[r2SCAN meta-GGA] Si dangling bond back-bonded to three C atoms near the SiO2/4H-SiC(11-20) interface, 0.8 Å into the 4H-SiC from interface 2, total charge -1, reaction: Si-H → H in one of that atom's back bonds (remark: one path at one site in one model; the same calculation in HSE06 missed its lab check): energy of the transition state relative to the neutral passivated site alone and an electron at the conduction edge of 4H-SiC = 3.71 eV, energy of the final state relative to the neutral passivated site alone and an electron at the conduction edge of 4H-SiC = 3.54 eV